{"formula": "V-doped 4H-SiC (P6₃mc, 1.56% of Si sites substituted, 7.6×10²⁰ cm⁻³)", "case": "dopants: neutral and periodic, site: quasi-cubic, neighbors: 4 C, lattice: undoped r2SCAN, site symmetry: m, SOC: off", "xc": "HSE06 on r2SCAN geometries", "remark": "not checked against measurements; another form is close in energy, and other methods may prefer it", "mean energy of the minority-spin V d level in the conduction band (above the valence band edge) [eV]": 3.76, "bottom of the minority-spin V d level in the conduction band (above the valence band edge) [eV]": 3.21, "top of the minority-spin V d level in the conduction band (above the valence band edge) [eV]": 4.45, "filling of the minority-spin V d level in the conduction band [%]": 0.0, "share on V of the minority-spin V d level in the conduction band [%]": 51}